First-principles data

compound & space group & method & result \\
\hline
Bi$_{2}$Cl$_{7}$Na & P-1, triclinic & r²SCAN+rVV10 & V$_{zz}$(Na) 0.29 ×10²¹ V/m²; η$_{Q}$(Na) 0.88; absolute value of eQV_zz/h at the sodium nucleus 0.718 MHz; highest NQR transition frequency for Na 0.403 MHz \\
C$_{6}$H$_{4}$BaN$_{2}$O$_{5}$ & P-1, triclinic & r²SCAN+rVV10 & V$_{zz}$(Ba) 5.17 ×10²¹ V/m²; η$_{Q}$(Ba) 0.37; absolute value of eQV_zz/h at the barium nucleus 29.5 MHz; highest NQR transition frequency for Ba 15.1 MHz \\
Ca$_{3}$Cu$_{2}$Si$_{3}$ & Cmcm, orthorhombic & r²SCAN & V$_{zz}$(Cu) 7.34 ×10²¹ V/m²; η$_{Q}$(Cu) 0.31; absolute value of eQV_zz/h at the copper nucleus 39.0 MHz; highest NQR transition frequency for Cu 19.8 MHz \\
CaHfN$_{4}$Zr$_{2}$ & Imma, orthorhombic & r²SCAN & V$_{zz}$(Ca) 0.96 ×10²¹ V/m²; η$_{Q}$(Ca) 0.13; absolute value of eQV_zz/h at the calcium nucleus 0.950 MHz; highest NQR transition frequency for Ca 0.203 MHz; V$_{zz}$(Hf) -3.28 ×10²¹ V/m²; η$_{Q}$(Hf) 0.11 \\
Ag$_{2}$Sr$_{6}$Zn & Fmmm, orthorhombic & r²SCAN & V$_{zz}$(Ag) 0.85 ×10²¹ V/m²; η$_{Q}$(Ag) 0.49; V$_{zz}$(Zn) 0.78 ×10²¹ V/m²; η$_{Q}$(Zn) 0.51; absolute value of eQV_zz/h at the zinc nucleus 2.31 MHz; highest NQR transition frequency for Zn 0.663 MHz \\
Ba$_{2}$In$_{3}$Sr & Cmmm, orthorhombic & r²SCAN & V$_{zz}$(Sr) 1.81 ×10²¹ V/m²; η$_{Q}$(Sr) 0.15; absolute value of eQV_zz/h at the strontium nucleus 13.4 MHz; highest NQR transition frequency for Sr 2.23 MHz \\
Pd$_{15}$SbSn$_{4}$ & P4/mmm, tetragonal & r²SCAN & V$_{zz}$(Sb) 1.58 ×10²¹ V/m²; η$_{Q}$(Sb) 0.00; absolute value of eQV_zz/h at the antimony nucleus 20.8 MHz; highest NQR transition frequency for Sb 6.24 MHz \\
LaNiO$_{6}$Po & C2, monoclinic & r²SCAN+U & V$_{zz}$(La) -11.6 ×10²¹ V/m²; η$_{Q}$(La) 0.31; absolute value of eQV_zz/h at the lanthanum nucleus 57.6 MHz; highest NQR transition frequency for La 12.2 MHz; V$_{zz}$(Ni) -5.53 ×10²¹ V/m²; η$_{Q}$(Ni) 0.06 \\
ordered SrSe$_{0.25}$S$_{0.75}$ & C2/m, monoclinic & r²SCAN+rVV10 & V$_{zz}$(Se) 0.89 ×10²¹ V/m²; η$_{Q}$(Se) 0.72 \\
Gd3Al5O12 & Ia-3d & r²SCAN & V$_{zz}$(Gd) -15.8 ×10²¹ V/m²; η$_{Q}$(Gd) 0.28; absolute value of eQV_zz/h at the gadolinium nucleus 487 MHz; highest NQR transition frequency for Gd 246 MHz; V$_{zz}$(O) 2.93 ×10²¹ V/m²; η$_{Q}$(O) 0.82 \\
MoTi$_{2}$V$_{2}$ & C2/m, monoclinic & r²SCAN & V$_{zz}$(Ti) -1.35 ×10²¹ V/m²; η$_{Q}$(Ti) 0.48; absolute value of eQV_zz/h at the titanium nucleus 8.06 MHz; highest NQR transition frequency for Ti 1.69 MHz; V$_{zz}$(V) 1.56 ×10²¹ V/m²; η$_{Q}$(V) 0.01 \\
As$_{3}$Ba$_{2}$BiPd$_{4}$ & P-4m2, tetragonal & r²SCAN & V$_{zz}$(Ba) 2.25 ×10²¹ V/m²; η$_{Q}$(Ba) 0.21; absolute value of eQV_zz/h at the barium nucleus 12.8 MHz; highest NQR transition frequency for Ba 6.47 MHz; V$_{zz}$(Bi) -63.9 ×10²¹ V/m²; η$_{Q}$(Bi) 0.00 \\